{"compound": "MgAg2SnS4", "space_group": "I-42m", "method": "PET-OMAD-S (machine-learned potential)", "B0 [GPa]": 57}
{"compound": "MoVP2", "space_group": "Imm2", "method": "PET-MAD-S 1.6 (machine-learned potential)", "B0 [GPa]": 184}
{"compound": "In3BP4", "space_group": "Amm2", "method": "DFT-PBEsol", "B0 [GPa]": 75}
{"compound": "RhIrLa2", "space_group": "Fm-3m", "method": "PET-OMat-S (machine-learned potential)", "B0 [GPa]": 90}
{"compound": "Pt3SSe2Te3", "space_group": "P3m1", "method": "rVV10", "B0 [GPa]": 54}
{"compound": "Cu3PdHf2", "space_group": "P4mm", "method": "PET-OMAD-S (machine-learned potential)", "B0 [GPa]": 143}
{"compound": "V3Mo2Ru", "space_group": "P4/mmm", "method": "DFT-PBEsol", "B0 [GPa]": 255}
{"compound": "BaSe3", "space_group": "Cmcm", "method": "DFT (LDA)", "B0 [GPa]": 25}
{"compound": "InZnCsBr2Cl4", "space_group": "C2", "method": "PET-OMAD-S (machine-learned potential)", "B0 [GPa]": 17}
{"compound": "PtSnHf2S8", "space_group": "C2/m", "method": "DFT-PBEsol", "B0 [GPa]": 41}
{"compound": "Zn3BeTeS3", "space_group": "Cm", "method": "DFT-PBEsol", "B0 [GPa]": 73}
{"compound": "LuNbSe4", "space_group": "C2/c", "method": "SevenNet-l3i5 (machine-learned potential)", "B0 [GPa]": 58}
{"compound": "AlGa3Sb2As2", "space_group": "Fmm2", "method": "PET-OMat-S (machine-learned potential)", "B0 [GPa]": 52}
{"compound": "BiLiSr", "space_group": "I4_1md", "method": "PET-OMat-S (machine-learned potential)", "B0 [GPa]": 28}
{"compound": "BaCaZnAg", "space_group": "Amm2", "method": "DFT-PBEsol", "B0 [GPa]": 27}
{"compound": "Sc4TeSe5", "space_group": "C2", "method": "PET-OMAD-S (machine-learned potential)", "B0 [GPa]": 65}
{"compound": "AgNi4Sb", "space_group": "C2/m", "method": "MACE-MPA-0 (machine-learned potential)", "B0 [GPa]": 145}
{"compound": "CaSr2BaTe4", "space_group": "P2/m", "method": "PET-OMAD-S+D3(BJ) (machine-learned potential)", "B0 [GPa]": 39}
{"compound": "Al2PAs", "space_group": "R3m", "method": "DFT-PBEsol", "B0 [GPa]": 79}
{"compound": "Ta4W2Ti3", "space_group": "P-3m1", "method": "PET-MAD-S 1.6 (machine-learned potential)", "B0 [GPa]": 139}
{"compound": "GaAl3As3Bi", "space_group": "Pmm2", "method": "DFT-PBEsol", "B0 [GPa]": 63}
{"compound": "HgSrAsH", "space_group": "P3m1", "method": "MACE-MPA-0+D3(BJ) (machine-learned potential)", "B0 [GPa]": 50}
{"compound": "Al5Ge", "space_group": "Cmmm", "method": "PET-MAD-S 1.6 (machine-learned potential)", "B0 [GPa]": 79}
{"compound": "InGa3Se4Te2", "space_group": "Cm", "method": "PET-MAD-S 1.6+D3(BJ) (machine-learned potential)", "B0 [GPa]": 30}